Simulation summary

According to PBE, the (110) surface of TiMoGe2Si2 (F222, No. 22) (4.2 Å thin film) has a mean distance to the nearest neighbour of 2.580 Å, a distance between the film's outermost nuclei of 3.205 Å and a shortest distance between two atoms of 2.534 Å.

According to PBE, the (11-20) surface of Ga2AlP2Sb (P3m1, No. 156) (4.1 Å thin film) has a mean distance to the nearest neighbour of 2.369 Å, a distance between the film's outermost nuclei of 3.105 Å and a shortest distance between two atoms of 2.305 Å.

According to PBE+D3(BJ), a two-dimensional (2D) nanosheet of CeOS (P3m1, No. 156) (1L) has a mean distance to the nearest neighbour of 2.467 Å, a height between the outermost atoms of 10.97 Å and a lattice constant a of 3.864 Å.

According to LDA, the (110) surface of manganese sulfide (MnS) (Fm-3m, No. 225) (5.1 Å thin film) has a mean distance to the nearest neighbour of 2.267 Å, a distance between the film's outermost nuclei of 3.249 Å and a shortest distance between two atoms of 2.186 Å.

At the PBE level, the (11-20) surface of InAlSbBi (R3m) (4.6 Å film) shows a mean distance to the nearest neighbour of 2.735 Å, a distance between the film's outermost nuclei of 2.986 Å and a shortest distance between two atoms of 2.683 Å.

According to PBEsol, the (11-20) surface of GaBNSb (P3m1, No. 156) (6.9 Å thin film) has a mean distance to the nearest neighbour of 1.778 Å, a distance between the film's outermost nuclei of 6.234 Å and a shortest distance between two atoms of 1.401 Å.

At the PBE+D3(BJ) level, a sheet of HfSSe (P21/m) (1 layer) shows a mean distance to the nearest neighbour of 2.576 Å, a height between the outermost atoms of 3.229 Å, a lattice constant a of 3.673 Å and a lattice constant b of 6.343 Å.

According to PBEsol, the (100) surface of CoNiAl2 (P21, No. 4) (13.7 Å thin film) has a mean distance to the nearest neighbour of 2.377 Å, a distance between the film's outermost nuclei of 12.18 Å and a shortest distance between two atoms of 2.324 Å.

According to PBE, the (100) surface of Cs2PdI2F4 (C2/m) (8.8 Å film) has a mean distance to the nearest neighbour of 2.391 Å, a distance between the film's outermost nuclei of 6.776 Å and a shortest distance between two atoms of 1.969 Å.

According to PBE, the (11-20) surface of delta-WN (P-6m2) (10.0 Å film) has a mean distance to the nearest neighbour of 2.152 Å, a distance between the film's outermost nuclei of 8.459 Å and a shortest distance between two atoms of 2.106 Å.

According to PBE+D3(BJ), a two-dimensional (2D) nanosheet of MoSSe (P-3m1, No. 164) (4L) has a mean distance to the nearest neighbour of 2.445 Å, a height between the outermost atoms of 21.88 Å and a mean spacing of the layers of 6.191 Å.

At the PBEsol level, the (11-20) surface of CoCuSn2 (P-3m1, No. 164) (7.9 Å thin film) shows a mean distance to the nearest neighbour of 2.519 Å, a distance between the film's outermost nuclei of 5.957 Å and a shortest distance between two atoms of 2.508 Å.

According to PBE, the (100) surface of CsGaS2-mC16 (10.7 Å thin film) has a mean distance to the nearest neighbour of 2.597 Å, a distance between the film's outermost nuclei of 9.283 Å and a shortest distance between two atoms of 2.300 Å.

According to PBEsol, the (100) surface of LaPd2Ge2 (I4/mmm, No. 139) (8.7 Å thin film) has a mean distance to the nearest neighbour of 2.599 Å, a distance between the film's outermost nuclei of 6.841 Å and a shortest distance between two atoms of 2.462 Å.

According to PBE, the (110) surface of LiGe (I41/a, No. 88) (10.5 Å thin film) has a mean distance to the nearest neighbour of 2.643 Å, a distance between the film's outermost nuclei of 9.519 Å and a shortest distance between two atoms of 2.484 Å.

At the PBE level, the (110) surface of niobium phosphide (NbP) (I41md, No. 109) (7.1 Å thin film) shows a mean distance to the nearest neighbour of 2.467 Å, a distance between the film's outermost nuclei of 6.030 Å and a shortest distance between two atoms of 2.392 Å.